{"compound": "Zr3Mo", "space_group": "Imm2", "method": "r2SCAN", "interband ε_2 at 3 eV": 21, "interband ε_2 at 5 eV": 9.7}